[DFT (r2SCAN)] Zr2HgPbN (P-3m1): net magnetic moment μ = 0.00 μB per atom
[DD-r²SCANH] KCl3 (Pa-3): smallest vertical gap relative to the band gap E_g, both from DD-r2SCANH = 0.03 eV
[r²SCAN+rVV10] tetragonal LiHg4Po5 (#82): D_calc = 8.48 g/cc, atomization energy per atom = 1.79 eV atom⁻¹, DOS at E_F = 0.377 per eV per atom
[r²SCAN+rVV10] half-Heusler YNiBi: average volume per atom = 22.1 Å3/atom
[DFT (r2SCAN)] Bi2ScReO8 (P-1): net magnetic moment μ = 0.00 μB per atom
[DFT (PBE)] H in Ir doped with 10000 ppm Ru under +0.75 GPa at T = 480 °C (remark: positive pressure is hydrostatic tension): E_mig = 0.447 eV, E_b of the trap = 0.0774 eV
[DFT (r2SCAN)] triclinic LaSm3Bi8O18 (#1): D_calc = 8.67 g/cc, formation energy ΔE_cp relative to the most competing phases = 34 meV atom⁻¹
[DFT (r2SCAN)] LiBiO3 (R3c): heat of formation = -1.33 eV atom⁻¹
[DFT (PBE)] RuIn2 (Fm-3m): heat of formation = 0.13 eV atom⁻¹
[DFT (r2SCAN)] ilmenite-type ZnSnO3: net magnetic moment μ = 0.00 μB per atom
[DFT (r2SCAN)] tetragonal BaPt2As2 (#123), (001) slab: work function φ = 1.60 eV
[DFT (r2SCAN)] trigonal ordered Hf0.5Zr0.5O (#150): heat of formation = -2.84 eV atom⁻¹
[VASP (PBE, half hole)] mixed FSi–SiCl dimer structure (ε = +1%): ΔBE(Si 2p, left atom) = 1.02 eV, right-atom Si 2p core level shift = 0.72 eV
[DFT (r2SCAN)] rock-salt EuO: elongation of the equilibrium crystal habit = 1, flatness of the equilibrium crystal shape = 1, ⟨γ⟩_Wulff = 0.68 J/m², E_form (5 nm NP) = -2.930 eV atom⁻¹
[evGW0] monoclinic KBICl3 (#8): calculated band-gap energy = 7.77 eV
[r²SCAN+rVV10] orthorhombic BaPtBe (#64), (100) slab: work function φ = 1.79 eV
[r²SCAN+D4] monoclinic ThTeClF (#11): heat of formation = -2.72 eV atom⁻¹
[hybrid DFT (HSE06)] Na5Sr2Sb3 (I4/mmm): calculated band-gap energy = 1.34 eV
[PBE barriers and bonds in kinetic Monte Carlo] Ag grown at 290 K and 0.5 ML/s on Ag(100) under a strain of +2%: log10 of the number of islands per cm² = 12.84, uncovered seed fraction at 1 ML = 5.74 %
[DFT (PBEsol)] 1:1:1 Cl/H/SiH3-terminated Si(111) surface (ε = −2.5%): grafting energy E_graft = -0.281 eV per site
[PBE bands corrected to HSE06 with PBE electron-phonon scattering, in energy-diffusion and device equations] cubic (3C) SiC layer with a thickness of 20 µm and a doping density of 4 × 10¹⁵ cm⁻³: breakdown voltage = 963 V, critical breakdown field = 1.16 MV/cm
[DFT (r2SCAN)] C14 SrMg2: net magnetic moment μ = 0.00 μB per atom
[r²SCAN+rVV10] KLi5O3 (P4/nmm): net magnetic moment μ = 0.00 μB per atom
[r²SCAN+rVV10] monoclinic TlGaSi3As4 (#12), (001) slab: ionization potential (semilocal DFT) = 3.44 eV, semilocal EA = 2.90 eV